ZrNiGe in Pnma, (010) surface, 7.7 Å film by DFT (LDA) => work function 4.49 eV
BaIn3Bi(100) in I4mm, 4.9 Å thin film by DFT (LDA) (remark: doubtful: the cells may differ in a second way, such as a distortion that only some of them made, so their differences needn't come from the stated change) => work function 3.63 eV
TaRu5Si4, film with its surfaces parallel to the (101) planes, ~9 Å thick, indexed on the ordered crystal's axes, outermost Ru replaced by Ir by DFT-PBEsol => work function 4.85 eV
IrNiCu4 in P4/mmm, (101) surface, 10.1 Å film by DFT-PBEsol => work function 4.85 eV
CaScCu2Ge2(11-20) in P-3m1, 6.3 Å thin film by DFT (LDA) => work function 4.21 eV
CaRuGa2(100) in Pnma, 11.0 Å thin film by r2SCAN+SOC => work function 4.11 eV
Ir2Rh3 in P21/m, (010) surface, 3.8 Å film by hybrid DFT (HSE06) => work function 5.39 eV
Cr3Rh4(100) in C2/m, 8.2 Å thin film by DFT-PBEsol (remark: doubtful) => work function 4.48 eV
marcasite-type nickel diselenide(001), 3.6 Å thin film by DFT-PBEsol => work function 4.76 eV
TiNbSi4 in C2/m, (100) surface, 13.6 Å film by DFT-PBEsol => work function 4.38 eV
YGa6(101) in P4/nbm, 9.2 Å thin film by hybrid DFT (HSE06) => work function 4.30 eV
AgCu8(0001) in R-3, 6.3 Å thin film by SOGGA => work function 4.80 eV
NbRu3Ge2 in P4/mmm, (101) surface, 8.6 Å film by mBEEF => work function 4.44 eV
In4GeS3(001) in Pmmn, 8.5 Å thin film by DFT (r2SCAN) => work function 4.45 eV
AgInBi in Immm, (100) surface, 6.2 Å film by HSE03 => work function 3.78 eV
CoPt8(100) in I4/mmm, 8.2 Å thin film by hybrid DFT (HSE06) (remark: doubtful) => work function 5.04 eV